Formula & Symmetry & System & Method & Remark & Result & measured \\
\hline
rhombohedral sodium azide & - & - & SevenNet-0 (machine-learned potential) & - & lowest optical phonon at the zone centre (negative if imaginary) 143.1 cm⁻¹ & - \\
Ag$_{2}$GeSe$_{2}$Te & Imm2 & - & r2SCAN meta-GGA & - & lowest optical phonon at the zone centre (negative if imaginary) 20.37 cm⁻¹ & - \\
Cs$_{3}$KAu$_{2}$AsP & Pm & (001)-plane biaxial strain: -2% & GGA-PBEsol & - & lowest optical phonon at the zone centre (negative if imaginary) 40.60 cm⁻¹ & - \\
ZrCuSiAs-type LaZnAsO & P4/nmm & - & optB88-vdW+U & - & lowest optical phonon at the zone centre (negative if imaginary) 70.68 cm⁻¹ & - \\
calcium magnesium antimonide (CaMg$_{2}$Sb$_{2}$) & P$\bar{3}$m1 & 2 GPa & DFT-LDA & - & lowest optical phonon at the zone centre (negative if imaginary) 83.96 cm⁻¹ & - \\
ordered In$_{0.75}$Ga$_{0.25}$N & P$\bar{4}$3m & - & HSE06 hybrid DFT & - & lowest optical phonon at the zone centre (negative if imaginary) 125.9 cm⁻¹ & - \\
Sr-Au-Sn compound SrAuSn & P4/nmm & - & GGA-PBEsol & - & lowest optical phonon at the zone centre (negative if imaginary) 24.78 cm⁻¹ & - \\
In$_{2}$AlGaP$_{3}$As & Cm & - & GGA-PBEsol & - & lowest optical phonon at the zone centre (negative if imaginary) 60.73 cm⁻¹ & - \\
La-Au-Ga compound LaAuGa$_{6}$ & P4/mmm & 5 GPa & PET-OMAD-S (machine-learned potential) & - & lowest optical phonon at the zone centre (negative if imaginary) 24.84 cm⁻¹ & - \\
ordered W$_{0.5}$Mo$_{0.5}$S$_{2}$ & P$\bar{6}$m2 & uniaxially strained by -3% along [11$\bar{2}$0] & rev-vdW-DF2 & - & lowest optical phonon at the zone centre (negative if imaginary) 28.70 cm⁻¹ & - \\
Ba$_{2}$ZrGeO$_{6}$ & P4/mmm & - & GGA-PBEsol & - & lowest optical phonon at the zone centre (negative if imaginary) -140.4 cm⁻¹; mean electronic relative permittivity 5.071; long-wavelength refractive index (mean over directions) 2.252; birefringence (extraordinary less ordinary index) -0.027 & - \\
Ca2BiSbO6 & C2/m & on the lattice of Ca2InSbO6 & r2SCAN meta-GGA & - & lowest optical phonon at the zone centre (negative if imaginary) -73.11 cm⁻¹ & - \\
Sc-Mn-Ir-Sn compound Sc$_{2}$MnIr$_{2}$Sn & P$\bar{3}$m1 & - & HSE06 hybrid DFT & - & lowest optical phonon at the zone centre (negative if imaginary) 75.28 cm⁻¹ & - \\
Ba-Cd-Cu compound Ba$_{2}$CdCu & R3m & - & MACE-MPA-0 (machine-learned potential) & - & lowest optical phonon at the zone centre (negative if imaginary) 49.83 cm⁻¹ & - \\
Hg$_{4}$CdSe$_{2}$Te$_{3}$ & Imm2 & (010)-plane biaxial strain: +0.5% & GGA-PBEsol & - & lowest optical phonon at the zone centre (negative if imaginary) 17.03 cm⁻¹ & - \\
Ba3Ti2Se6 & I4/mmm & - & r2SCAN meta-GGA & doubtful & lowest optical phonon at the zone centre (negative if imaginary) -337.7 cm⁻¹ & - \\
Al$_{3}$NAs$_{2}$ & I$\bar{4}$m2 & 8 GPa & r2SCAN meta-GGA & - & lowest optical phonon at the zone centre (negative if imaginary) 82.72 cm⁻¹; mean lattice thermal conductivity at 300 K 25.23 W/(m K); lattice thermal conductivity across the c axis at 300 K 30.92 W/(m K); mean lattice thermal conductivity at 300 K with a single isotope of each element 25.23 W/(m K) & - \\
half-Heusler TiPtGe & - & uniaxially strained by +1.5% along [110] & GGA-PBEsol & - & lowest optical phonon at the zone centre (negative if imaginary) 192.7 cm⁻¹; mean electronic relative permittivity 19.33; long-wavelength refractive index (mean over directions) 4.396 & - \\
TiNi2 & Cmcm & +2% uniaxial strain along [010] & MEAM (force field) & doubtful: it relaxed to a cell whose proportions differ from the given one's by over 8% & lowest optical phonon at the zone centre (negative if imaginary) 123.8 cm⁻¹ & - \\
ZrMo$_{3}$CN & Imm2 & - & SevenNet-0 (machine-learned potential) & - & lowest optical phonon at the zone centre (negative if imaginary) 111.7 cm⁻¹ & - \\
Cs$_{3}$H$_{2}$F & Immm & - & r2SCAN meta-GGA & - & lowest optical phonon at the zone centre (negative if imaginary) 39.02 cm⁻¹; mean electronic relative permittivity 2.683; long-wavelength refractive index (mean over directions) 1.638 & - \\
PtSe$_{2}$I$_{6}$ & P$\bar{1}$ & using the PtSe$_{2}$Br$_{6}$ cell parameters & PET-OMat-S+D3(BJ) (machine-learned potential) & - & lowest optical phonon at the zone centre (negative if imaginary) 16.19 cm⁻¹ & - \\
TiTaMo2O6 & R3 & - & GGA-PBEsol & - & lowest optical phonon at the zone centre (negative if imaginary) 109.3 cm⁻¹ & - \\
aluminum phosphide & P4$_{2}$/mnm & (100)-plane biaxial strain: +1.5% & r2SCAN meta-GGA & - & lowest optical phonon at the zone centre (negative if imaginary) 56.38 cm⁻¹; mean electronic relative permittivity 7.153; long-wavelength refractive index (mean over directions) 2.674 & unstrained AlP (F-43m): electronic permittivity = 7.54, refractive index = 3.03 (near band-gap wavelength) \\